Calculated properties

According to HISS, O interstitial in amorphous Ga-Zn-O (Ga:Zn = 1:2) (at a site where it rests at charge 0 as a peroxide ion, with O bonded to Ga at 1.97 Å, Zn at 2.29 Å, and O bonded to Zn at 2.05 Å, Ga at 2.11 Å, Zn at 2.21 Å) (remark: a learned potential made the glass; not checked against measurements, and a related check on crystals missed; a single hole may be bound too weakly; one site in one model) has an effective correlation energy U of -1.29 eV.
At the HSE06 hybrid DFT level, C_i point defect near the interface of a-HfO2 on a-InGaZn4O7 (0.4 Å from interface 2 on the a-HfO2 side, q = +4: 3 O neighbours, q = +2: 2 O + 1 Zn neighbours) (remark: one site in one model; not converged with the cell's size; its depth differs with its charge; this method missed its lab check) shows an effective correlation energy U (charge +3) of -2.09 eV.
According to HSE06 hybrid DFT, Zn on Hf's site near the interface of amorphous HfO2 on amorphous InGaZnO4 (1.3 Å into the amorphous HfO2 from interface 2, at a site bonded to 6 O) (remark: one site in one model; includes a wider rearrangement of the stack; involves a charge at which the stack's own anions bond to each other; this method missed its lab check) has an effective correlation energy U (charge +1) of -0.25 eV, an effective correlation energy U (charge 0) of 0.86 eV and an effective correlation energy U (charge -1) of -0.53 eV.
At the TASK level, an O vacancy near the interface of orthorhombic HfO2(100) on amorphous SiO2 (0.3 Å from interface 1 on the o-HfO2 side, site with 2 Hf and 1 Si neighbours) (remark: one site in one model; the same calculation in HSE06 missed its lab check) shows an effective correlation energy U (charge -1) of -0.05 eV.
At the r2SCAN meta-GGA level, O_i point defect near the interface of a-ZrO2 on a-Al2O3 (on the a-ZrO2 side, 5.3 Å from interface 1, bonds to Zr: 3 at charge +2, 3 at charge -2) (remark: one site in one model; not converged with the cell's size; its depth differs with its charge; the same calculation in HSE06 missed its lab check) shows an effective correlation energy U (charge -1) of -0.62 eV.
According to HISS, a germanium vacancy (V_Ge) near the interface of SiO2 with (110)-oriented Si0.75Ge0.25 biaxially strained to match silicon (d_int = 6.5 Å in Si0.75Ge0.25 (interface #2), 1NN shell: 1 Ge, 3 Si) (remark: one site in one model; includes a wider rearrangement of the stack; the same calculation in HSE06 missed its lab check) has an effective correlation energy U (charge -1) of 0.42 eV.
At the HSE06 hybrid DFT level, an As vacancy in the interfacial region of pseudomorphic Al0.25Ga0.75As on GaAs(001) (3.5 Å deep in GaAs, measured from interface 1, 4-fold coordinated by Ga) (remark: one site in one model; this method missed its lab check) shows an effective correlation energy U (charge +2) of -0.32 eV, an effective correlation energy U (charge +1) of 0.98 eV and an effective correlation energy U (charge 0) of -0.15 eV.
At the HISS level, C at an interstitial site near the interface between (1-100)-oriented 4H-SiC and its SiO2 overlayer (1.1 Å into amorphous SiO2 from interface 1, bonded to 1 C + 1 O at charge +2 and to 1 O + 2 Si at charge -2) (remark: one site in one model; includes a wider rearrangement of the stack; its rebonding leaves an atom further out short of a bond; the defect moves or rebonds away from this site; its depth differs with its charge; the same calculation in HSE06 missed its lab check) shows an effective correlation energy U (charge +1) of 0.77 eV and an effective correlation energy U (charge 0) of 0.81 eV.